Q: What does r²SCAN+rVV10 give for MoO₂Cl₂ on θ = 0.5 ML O (threefold hollows, 2×1) on Mo(110) (molecular adsorption, coverage 0.89 nm⁻²) (remark: partly dissociated, with a bond stretched by over 18%)?
A: The d(Mo_ads–Mo_surf), shortest is 2.63 Å, the shortest bond from adsorbate O to surface Mo is 2.04 Å, the shortest bond from adsorbate Mo to surface O is 2.10 Å, the largest change in Mo-O bond length on adsorption is 0.393 Å and the largest change in Mo-Cl bond length on adsorption is 0.023 Å.

Q: What does ωB97M-V/SMD//B3LYP-D4 with no outer waters give for the [TiOF₃(OH)]²⁻ dianion in the aqueous phase (distorted SPY-5, singlet)?
A: The minimum Ti–F Wiberg bond order is 0.53, the Ti–F Wiberg bond index (highest value) is 0.54, the Ti–O(oxo) Wiberg bond order is 1.67 and the Wiberg index W_Ti–OH is 0.62.

Q: What does r²SCAN with HSE06 band edges + a hydrogenic model with r²SCAN's band mass give for a substitutional Al impurity at the Ge site in zinc-blende Ge₀.₅Si₀.₅ (at the chemical-potential limit giving the lowest formation energy, Δμ(Al) = 0 eV, Δμ(Ge) = 0 eV (elemental references)) (remark: not checked against measurements)?
A: The formation energy E_f of the defect with charge 0 for a Fermi level at the top of the valence band is 1.02 eV.

Task: estimate the transition-state theory on rev-vdW-DF2//r²SCAN+rVV10 result for MoO2Cl2 adsorbed on a full inhibitor layer of CF3C2H4SH (bound by CF3C2H4SH + NH2* → C3H4SF3* + NH3; 3.4 per nm²), less one molecule per cell, on amorphous Si₃N₄ film surface with NH₂ and NH site densities of 4.3 and 4.3 nm⁻², respectively (1.16 nm² supercell) (remark: not checked against measurements; one patch of a glass that a learned potential made; the reference layer relaxed to a lower form; the slab has a lower form; with estimated vibrations).
Answer: Arrhenius activation energy for molecular desorption (400 °C) 0.68 eV, lg(k_des/s⁻¹), molecular desorption, T = 250 °C 11.6 and lg(k_des/s⁻¹), molecular desorption, T = 400 °C 13.1

Task: estimate the r2SCAN meta-GGA result for an H atom (neighbours Ga at 1.69 Å (which has 4 O), Zn at 1.85 Å (4 O), Zn at 1.87 Å (5 O); nearest O at 2.23 and 2.33 Å) at an O vacancy holding one H (charge -1; as H on metal; the missing O was bonded to 1 Ga and 3 Zn; nearest metals Ga at 1.6 Å, Zn at 1.6 Å, Ga at 2.0 Å, Ga at 3.2 Å and Ga at 3.3 Å) in amorphous In-Ga-Zn oxide (In:Ga:Zn = 1:3:2) (remark: such values missed their lab check, which had only other elements; a learned potential made the glass; it may ionize in a larger cell; metals trap two of the electrons, and in HSE06 such forms are almost never as stable as charge +1).
Answer: ²H quadrupolar coupling constant (C_Q) -0.039 MHz and η_Q 0.57

Q: What does r2SCAN meta-GGA give for an In atom (neighbours O at 2.03, 2.12, 2.26 and 2.27 Å; H at 1.74 Å; nearest metal In at 3.15 Å; 1.74 Å from the defect) at an O vacancy holding two H (charge 0; as two H on metals; the missing O was bonded to 4 In; nearest metals In at 2.1 Å, In at 2.4 Å, In at 2.7 Å, In at 2.8 Å and In at 3.5 Å) in amorphous In2O3 (remark: such values missed their lab check, which had only other elements; a learned potential made the glass; includes a lasting rearrangement of the glass)?
A: The ¹¹⁵In nuclear quadrupole coupling constant (C_Q) is -465 MHz and the η_Q is 0.37.

Q: What does PBE0-D3(BJ)//ωB97X-D3(BJ) give for gaseous AlMe2(NEt2) (name: (diethylamido)dimethylaluminium) (remark: not checked against measurements; the ion is at best metastable)?
A: The adiabatic electron affinity (AEA) is -0.13 eV and the anion VDE is 0.53 eV.

Q: What does DD-PBE0 + transition-state theory with r²SCAN prefactors give for hydrogen interstitial defect in a-In-Zn-O, In/Zn = 2/1 (site-averaged) (remark: a learned potential made the glass; not checked against measurements; only 9 of 32 sites gave a value; in r2SCAN it would probably ionise first at most sites; a larger cell would probably lower r2SCAN's barrier at most sites)?
A: The log10(k/s⁻¹) for the lowest-barrier M–H → hydroxyl conversion at 100 °C, q = -1 is -2.3, the log10(k/s⁻¹) for the lowest-barrier M–H → hydroxyl conversion at 250 °C, q = -1 is 2.2 and the log10(k/s⁻¹) for the lowest-barrier M–H → hydroxyl conversion at 400 °C, q = -1 is 4.8.

Task: estimate the PW6B95-D3(BJ)//ωB97X-D3(BJ) result for the gas-phase silylation VOCl3 + Si2H6 → VO(SiH3)Cl2 + SiH3Cl (remark: not checked against measurements; a species has a lower, rearranged form).
Answer: ΔH of reaction at 298 K 12.0 kJ/mol

Q: What does r²SCAN+rVV10 on rescaled PBEsol geometries give for the alternating A- and B-type close-packed steps on the (0001) surface of Co (cobalt) (P6₃/mmc) (unreconstructed monatomic steps, vicinal (01-16) surface, terrace width 6.4 Å, averaged over the two alternating steps) (remark: this method missed its lab check)?
A: The step energy per repeat unit along the edge is 468 meV and the step line energy is 189.9 meV/Å.

Q: What does r²SCAN-D4//ωB97X-D3(BJ) give for the gas-phase dissociative ionization e⁻ + SnH3(NHtBu) → SnH2(NHtBu)⁺ + H + 2 e⁻ (remark: not checked against measurements)?
A: The thermochemical threshold at 0 K is 9.51 eV.

Q: What does r²SCAN+rVV10 give for a 0°-aligned PtSe₂-on-GaSe heterobilayer in the AbbA CaB registry (anion positions in capital letters, lowest plane first, strained to remove the lattice mismatch) (remark: not checked against measurements)?
A: The VB maximum position w.r.t. the vacuum above the slab (at 0.21 of the Γ→K segment) is -5.722 eV, the fraction of the VBM probability density in layer 1 from the bottom is 46 %, the fraction of the VBM probability density in layer 2 from the bottom is 55 %, the conduction band minimum (CBM) relative to the top-side vacuum level, at 0.48 of the way from Γ to M is -4.393 eV, the layer 1 character of the conduction-band minimum (bottom layer = 1) is 5 % and the layer 2 character of the conduction-band minimum (bottom layer = 1) is 95 %.

Q: What does rev-vdW-DF2//r²SCAN+rVV10 give for the reaction SiH2Cl* → SiHCl* + H* (decomposition of an adsorbed fragment; the group's H moves to a surface Si atom that is two bonds from its site, and its Si atom bonds to a surface Si atom that is bonded to its site) at two neighbouring rebonded atoms at a step's foot (Si-SiH2Cl and Si-Cl) on otherwise clean Si(001)-(2×1) with rebonded SB step edges (4.73 nm² surface cell) (remark: r2SCAN+rVV10 missed its lab check on barriers; a bare dimer is flat rather than buckled in some state; its electronic state is in doubt; the steps were kept buckled, though a level form with spins is lower in some methods)?
A: The forward activation energy is 0.66 eV, the activation energy of the reverse reaction is 1.22 eV and the overall barrier height, largest energy difference between any state and a later, higher one is 0.66 eV.

Q: What does PBEsol on rescaled r²SCAN geometries give for a suspended 0.81 nm diameter [100]-oriented nanowire of NbAs (niobium arsenide) (I4₁md) (wire stoichiometry Nb₅As₅, 10 atoms in the 1D unit cell)?
A: The N(E_F) is 0.250 states/(eV atom).

Q: What does r2SCAN meta-GGA give for an In atom (neighbours O at 2.08, 2.08, 2.09, 2.16 and 2.27 Å; nearest metal Zn at 2.96 Å; 4.05 Å from the defect) at interstitial H (charge 0; as H on metal; nearest metals Zn at 1.8 Å, Ga at 2.5 Å, Ga at 2.9 Å, Ga at 3.0 Å and Ga at 3.1 Å) in amorphous indium gallium zinc oxide with an atomic ratio of In:Ga:Zn = 1:2:1 (remark: a learned potential made the glass; this method's Ga and In couplings were 30 to 70% too small in two measured radicals; the isotropic part lacks core polarization; this form is never the stable one in HSE06)?
A: The ¹¹⁵In Fermi contact hyperfine coupling is -18.4 MHz, the smallest-magnitude principal value of the ¹¹⁵In hyperfine tensor is -17.8 MHz, the A_mid(¹¹⁵In) (hyperfine principal value of intermediate magnitude) is -18.5 MHz and the largest-magnitude principal value of the ¹¹⁵In hyperfine tensor is -19.0 MHz.

Q: What does B2GP-PLYP-D3(BJ)//ωB97X-D3(BJ) give for gaseous RuH2F (name: fluorodihydridoruthenium) (remark: not checked against measurements; a species has a lower, rearranged form)?
A: The vertical ionization energy is 9.31 eV, the adiabatic ionisation potential (AIP) for forming the rearranged cation is 8.18 eV, the EA_v is 1.35 eV and the adiabatic electron affinity (AEA) is 2.17 eV.